crystal  symmetry  case  method  density of states within about 0.4 eV of the Fermi level [states/eV per atom]  energy relative to the unstrained cell [meV/atom]  mean in-plane stress, positive in tension [GPa]
TaNb6Co6  R-3m, No. 166  under biaxial strain of +0.75% in the (10-10) plane  DFT (PBEsol)  1.085  1.952  3.239